Computed values

| crystal | case | functional | remark | quadrupole coupling C_Q of ¹⁷O [MHz] | field-gradient asymmetry η |
|---|---|---|---|---|---|
| InGaZnO₄ (amorphous, quench rate = 270 K/ps) | O atom (bonded to 2 In and 1 Zn at 1.87 to 2.10 Å), quenched structure 4, no defects | DFT-r2SCAN | such values missed their lab check; a learned potential made the glass | 3.57 | 0.20 |